| Compound | Symmetry | System | Theory | Remark | Result |
|---|---|---|---|---|---|
| HfF4(100) with one added HfF4 unit | - | ligand transfer F* + Hhfac → hfac* + HF, which hands hfac to the added Hf atom (originally bonded to 6 F), 1.52 nm² cell | transition-state theory on HSE06-D3(BJ)//r2SCAN+rVV10 | r2SCAN+rVV10 missed its lab check on barriers; a lower path may exist; the products lie above the transition state | common logarithm of the elementary-step rate constant in s⁻¹ at 150 °C, referenced to the adsorbed state 3.8; common logarithm of the elementary-step rate constant in s⁻¹ at 250 °C, referenced to the adsorbed state 5.5; common logarithm of the elementary-step rate constant in s⁻¹ at 350 °C, referenced to the adsorbed state 6.7 |
| wurtzite GaN | P63mc | Cr on Ga's site, charge +1, spin 1, about C3v symmetry, nucleus: Cr with 4 N at 1.87 to 1.88 Å, part of the defect and with the most spin | HSE06 | transition-metal guests' couplings missed their lab check; the orbital term is left out, and may be large | weakest principal component of the chromium-53 hyperfine interaction 16.5 MHz; second-strongest principal component of the chromium-53 hyperfine interaction 19.7 MHz; ⁵³Cr hyperfine tensor eigenvalue with the largest absolute value 19.7 MHz; core spin-polarisation contribution to the ⁵³Cr Fermi contact term 55.8 MHz |
| diamond cubic Si | Fd-3m | C on Si's site next to Sn on Si's site, charge 0, C3v symmetry, local vibrational mode: the highest of 2, 2-fold degenerate | PBEsol at r2SCAN's lattice | - | vibrational wavenumber in the harmonic approximation using a cell with 64 sites and a single k point 636 cm^-1 |
| SiO₂(101) (α-cristobalite, 4.9 NH₂/nm²) | - | band of the N-H stretch of NH bonded to Hf and Si (one mode per cell) at the reacting site after the step N-H* + HfCl4 → N-HfCl3* + HCl, cell covering 1.6 square nanometres | r2SCAN+rVV10 | not checked against measurements; one of several forms of this termination; the product may have lower forms | IR intensity per cell with the field normal to the surface 0.5 km/mol |
| bare ruthenium(0001) | - | reaction [C4H9S]* + Ru(cymene)(chd) → [C4H9S]Ru(cymene)* + chd (Ru(cymene)(chd) = (1,3-cyclohexadiene)(p-cymene)ruthenium) at a full inhibitor layer of butanethiol (bound by BuSH → C4H9S* + ½ H2; 5.7 per nm²), 1.57 nm² surface unit cell, gas-phase pressure of 10 Pa | transition-state theory on rev-vdW-DF2//r2SCAN+rVV10 | not checked against measurements; from a constrained structure, not a true saddle; with estimated vibrations | log10 of the rate constant from the adsorbed state in s⁻¹ at 250 °C -65.9 |
| one C atom filling a monovacancy 2.2 Å beneath the Ti(0001) surface | - | - | BEEF-vdW on rescaled rev-vdW-DF2 geometries | the same calculation in rev-vdW-DF2 missed its lab check on pure metals; magnetic, but relaxed without spin; a whole plane shifted sideways, so it may depend on the slab's size; metastable, as a structure with a displaced host atom lies over 1 eV lower | substitutional incorporation energy (C supplied by gaseous CH₄ minus 2 H₂, displaced Ti going to crystalline Ti) 2.01 eV |
| interstitial H in amorphous In-Zn oxide (In:Zn = 5:1) | - | 174-atom sample no. 2 | HSE06 (relaxed in HSE06) | a learned potential made the glass; not checked against measurements; the RPA puts such levels lower in energy | depth of the (+1/-1) level below the conduction band edge with each charge state at its most stable site and only the hydride counted at -1 -1.36 eV; depth of the thermodynamic transition level ε(+1/-1) below the CBM, using the most stable site for each charge -0.91 eV |
| gaseous Ga(EtCp) | - | name: (ethylcyclopentadienyl)gallium | binary-encounter-Bethe (BEB) theory on Hartree-Fock orbitals with an ωB97M-V threshold | not checked against measurements | total EI cross section (70 eV) 19.3 Å²; total EI cross section (100 eV) 18.6 Å²; total EI cross section (200 eV) 14.8 Å²; total EI cross section (500 eV) 8.79 Å²; total EI cross section (1000 eV) 5.40 Å² |